First-principles data

Compound  System  Theory  Remark  Result
OH-terminated α-cristobalite SiO₂(101) bearing 4.9 single Si–OH groups per square nanometer  N atom (in C6H17HfN2Se; bonded to 2 C and Hf; one of 2 alike) of the adsorbed product of the step O-Hf(NEtMe)3* + H2Se → O-Hf(NEtMe)2(SeH)* + HNEtMe (earlier: Hf(NEtMe)4 binds at O-H and loses NEtMe as HNEtMe), 0.61 nm⁻² coverage  r2SCAN+rVV10  the product may have lower forms  minimum N–C bond length 1.45 Å; max. N-C bond distance 1.46 Å; r(N-Hf) 2.01 Å; height above the topmost non-hydrogen atom of the adsorbate-free surface 2.6 Å
hydroxylated anatase TiO₂(001) slab with 4.7 terminally bound OH per nm² of surface  N atom (bonded to 2 C and Si, and to Ti of the surface) of intact adsorbed SiMe3(NMe2), 0.78 nm⁻² coverage  r2SCAN+rVV10  the real surface's full reconstruction is left out; at best metastable, as a reacted form is lower  minimum N–C bond length 1.48 Å; max. N-C bond distance 1.49 Å; r(N-Si) 1.82 Å; distance from adsorbate N to the bonded surface Ti atom 2.44 Å; height above the topmost non-hydrogen atom of the adsorbate-free surface 0.9 Å
amorphous InGaZnO4 with 6.9 OH per nm²  N atom (in a molecule with no bond to the surface; bonded to 2 C and Si; accepting an H bond from O) of intact adsorbed SiMe3(NMe2), coverage 0.86 per nm²  r2SCAN+rVV10  one small patch, and a learned potential made the glass; the surface is metastable, as it has a lower form  minimum N–C bond length 1.46 Å; max. N-C bond distance 1.47 Å; r(N-Si) 1.78 Å; H···A hydrogen-bond length (accepted from O) 1.64 Å; height above the topmost non-hydrogen atom of the adsorbate-free surface 1.2 Å
clean monoclinic HfO₂(1̄11) surface  N atom (bonded to 2 C and Si, and to Hf of the surface) of intact adsorbed SiMe3(NMe2), 0.76 nm⁻² coverage  r2SCAN+rVV10  -  minimum N–C bond length 1.48 Å; max. N-C bond distance 1.49 Å; r(N-Si) 1.82 Å; distance from adsorbate N to the bonded surface Hf atom 2.51 Å; height above the topmost non-hydrogen atom of the adsorbate-free surface 1.7 Å
TiN(111) slab capped by a complete O plane in place of the next N plane, with one O–H bond per three capping O atoms  N atom (in C6H20N3Sn, which has no bond to the surface; bonded to 2 C and Sn) of reacted Sn(NMe2)4 (split into C6H20N3Sn (with H2 from the slab, with no bond to the surface) and C2H7N (with H from the slab, with no bond to the surface)), 1.08 nm⁻² coverage  r2SCAN+rVV10  an idealized termination; other products may be lower  minimum N–C bond length 1.44 Å; max. N-C bond distance 1.45 Å; r(N-Sn) 2.08 Å; height above the topmost non-hydrogen atom of the adsorbate-free surface 4.9 Å
clean Si(100)-p(2×2) with buckled dimers  N atom (bonded to 2 C and Si, and to Si of the surface; one of 2 alike) of intact adsorbed SiH(NMe2)3, 0.85 nm⁻² coverage  r2SCAN+rVV10  at best metastable, as a reacted form is lower  minimum N–C bond length 1.49 Å; max. N-C bond distance 1.50 Å; r(N-Si) 1.83 Å; distance from adsorbate N to the bonded surface Si atom 2.00 Å; height above the topmost non-hydrogen atom of the adsorbate-free surface 1.4 Å
Ru(0001), with a full layer of H in fcc hollows  N atom (in C6H19N2Si, which has no bond to the surface; bonded to 2 C and Si) of reacted SiMe2(NMe2)2 (turned into C6H19N2Si (with H from the slab, with no bond to the surface)), coverage 0.99 per nm²  r2SCAN+rVV10  other products may be lower  minimum N–C bond length 1.45 Å; max. N-C bond distance 1.46 Å; r(N-Si) 1.69 Å; height above the topmost non-hydrogen atom of the adsorbate-free surface 4.6 Å
bare Mo(110)  N atom (bonded to 2 C and Hf, and to Mo of the surface; one of 3 alike) of intact adsorbed HfCp(NMe2)3, coverage 0.89 per nm²  r2SCAN+rVV10  -  minimum N–C bond length 1.46 Å; max. N-C bond distance 1.47 Å; r(N-Hf) 2.21 Å; distance from adsorbate N to the bonded surface Mo atom 2.29 Å; height above the topmost non-hydrogen atom of the adsorbate-free surface 2.4 Å
β-Si3N4(0001) with 6.0 NH2 and 6.0 NH per nm²  N atom (in C4H14N3Zr; bonded to 2 C and Zr; one of 2 alike) of the adsorbed product of the step N-Zr(NMe2)3* + NH3 → N-Zr(NH2)(NMe2)2* + HNMe2 (earlier: Zr(NMe2)4 binds at N-H and loses NMe2 as HNMe2), coverage 0.67 per nm²  r2SCAN+rVV10  the product may have lower forms  minimum N–C bond length 1.44 Å; max. N-C bond distance 1.45 Å; r(N-Zr) 2.06 Å; height above the topmost non-hydrogen atom of the adsorbate-free surface 3.0 Å
gaseous 1,3-dimethylimidazol-2-ylidene (IMe)  N atom (bonded to 3 C; one of 2 alike), gas phase, single molecule  r2SCAN+rVV10  -  minimum N–C bond length 1.36 Å; max. N-C bond distance 1.45 Å
p(2×2)-O/Ir(111) (0.25 ML, fcc hollow)  N atom (in C5H4N; bonded to 2 C, and to Ir of the surface) of reacted pyridine (split into C5H4N (on Ir and O) and H (on Ir)), 0.98 nm⁻² coverage  r2SCAN+rVV10  other products may be lower  minimum N–C bond length 1.36 Å; max. N-C bond distance 1.37 Å; distance from adsorbate N to the bonded surface Ir atom 2.09 Å; height above the topmost non-hydrogen atom of the adsorbate-free surface 0.9 Å
hydroxyl-covered monoclinic ZrO₂(1̄11) with a bridging OH density of 4.5 × 10¹⁴ cm⁻²  N atom (in C6H18N3Zr; bonded to 2 C and Zr, and to Zr of the surface; one of 2 alike) of the adsorbed product of the step O-H* + Zr(NMe2)4 → O-Zr(NMe2)3* + HNMe2, 0.75 nm⁻² coverage  r2SCAN+rVV10  the product may have lower forms  minimum N–C bond length 1.46 Å; max. N-C bond distance 1.47 Å; r(N-Zr) 2.19 Å; distance from adsorbate N to the bonded surface Zr atom 2.41 Å; height above the topmost non-hydrogen atom of the adsorbate-free surface 0.9 Å
gaseous N-methylmethanimine (MeNCH2)  N atom (bonded to 2 C), gas phase, single molecule  r2SCAN+rVV10  -  minimum N–C bond length 1.26 Å; max. N-C bond distance 1.44 Å
clean CoSi₂(111) surface with Si–Co–Si trilayer termination  N atom (bonded to 2 C and Zr) of intact adsorbed Zr(NEtMe)4, 0.91 nm⁻² coverage  r2SCAN+rVV10  -  minimum N–C bond length 1.45 Å; max. N-C bond distance 1.46 Å; r(N-Zr) 2.12 Å; height above the topmost non-hydrogen atom of the adsorbate-free surface 4.0 Å
gaseous (cyclopentadienyl)tris(dimethylamido)titanium (TiCp(NMe2)3)  N atom (bonded to 2 C and Ti; one of 3 alike), gas phase, single molecule  r2SCAN+rVV10  -  minimum N–C bond length 1.44 Å; max. N-C bond distance 1.45 Å; r(N-Ti) 1.93 Å
bare Cu(111)  N atom (bonded to 3 C; one of 2 alike) of intact adsorbed 1,3-dimethylimidazol-2-ylidene, coverage 1.14 per nm²  r2SCAN+rVV10  -  minimum N–C bond length 1.37 Å; max. N-C bond distance 1.45 Å; height above the topmost non-hydrogen atom of the adsorbate-free surface 3.2 Å
amorphous Al2O3 with 7.2 OH per nm²  N atom (in C12H31N4W; bonded to 2 C and W; accepting an H bond from O) of reacted W(NtBu)2(NMe2)2 (turned into C12H31N4W (with H from the slab, on O)), coverage 0.45 per nm²  r2SCAN+rVV10  one small patch, and a learned potential made the glass; the surface is metastable, as it has a lower form; other products may be lower  minimum N–C bond length 1.46 Å; max. N-C bond distance 1.47 Å; r(N-W) 2.02 Å; H···A hydrogen-bond length (accepted from O) 2.01 Å; height above the topmost non-hydrogen atom of the adsorbate-free surface 0.9 Å
gaseous tris(diethylamido)aluminium (Al(NEt2)3)  N atom (bonded to 2 C and Al; one of 3 alike), gas phase, single molecule  r2SCAN+rVV10  -  minimum N–C bond length 1.45 Å; max. N-C bond distance 1.46 Å; r(N-Al) 1.79 Å
gaseous N,N'-diisopropylacetamidine (HiPr-amd)  N atom (bonded to 2 C), gas phase, single molecule  r2SCAN+rVV10  -  minimum N–C bond length 1.28 Å; max. N-C bond distance 1.45 Å
hydroxyl-covered hexagonal La₂O₃(0001) bearing 10.0 OH groups per square nanometer  N atom (in C9H17N2Zr; bonded to 2 C and Zr; accepting an H bond from O; one of 2 alike) of the adsorbed product of the step O-H* + ZrCp(NMe2)3 → O-Zr(C5H5)(NMe2)2* + HNMe2, 0.83 nm⁻² coverage  r2SCAN+rVV10  one of several forms of this termination; the surface is metastable, as it has a lower form; the product may have lower forms  minimum N–C bond length 1.44 Å; max. N-C bond distance 1.45 Å; r(N-Zr) 2.18 Å; H···A hydrogen-bond length (accepted from O) 2.16 Å; height above the topmost non-hydrogen atom of the adsorbate-free surface 2.1 Å
gaseous N,N'-di-tert-butylacetamidine (HtBu-amd)  N atom (bonded to 2 C), gas phase, single molecule  r2SCAN+rVV10  -  minimum N–C bond length 1.28 Å; max. N-C bond distance 1.46 Å
gaseous 1,2,4-triazole  N atom (bonded to 2 C), gas phase, single molecule  r2SCAN+rVV10  -  minimum N–C bond length 1.32 Å; max. N-C bond distance 1.36 Å
OH-covered 4H-SiC (0001) face (one OH per topmost silicon atom)  N atom (in C5H9N2, which has no bond to the surface; bonded to 3 C; one of 2 alike) of reacted 1,3-dimethylimidazol-2-ylidene (turned into C5H9N2 (with H from the slab, with no bond to the surface)), 1.02 nm⁻² coverage  r2SCAN+rVV10  an idealized termination; other products may be lower  minimum N–C bond length 1.34 Å; max. N-C bond distance 1.45 Å; height above the topmost non-hydrogen atom of the adsorbate-free surface 2.9 Å